Simulation summary

| Crystal | Symmetry | Theory | Result |
|---|---|---|---|
| H\|Ge2\|Br at +0.18% strain with 21×10¹² electrons per cm² | - | VASP (PBE, rigid bands) | Stark shift of the band gap -64 meV; gate voltage 2.77 V; capacitive equivalent thickness 1.87 nm |
| F₄H₂Mg(011̄2) | R3̄ | r2SCAN+rVV10 | surface energy per unit area 0.47 J/m2 |